First-principles data

DFT-PBEsol gives tetragonal YLu$_2$Au$_3$ (space group P4/mmm) a near-Fermi-level density of states (DOS, window half-width ≈ 0.2 eV) of 0.501 states/eV per atom.